Computed values

1. ordered AlP0.75As0.25 in Cm: r2SCAN meta-GGA mh* (harmonic average over directions) 0.341 m_e
2. Sb2Sn2O7 in Fd-3m: r2SCAN meta-GGA mh* (harmonic average over directions) 2.568 m_e
3. YLuAl2O6 in P-3m1: mBJ mh* (harmonic average over directions) 1.775 m_e
4. ordered Ga1.5Al0.5BN3 in Cm: DFT (PBEsol) mh* (harmonic average over directions) 0.665 m_e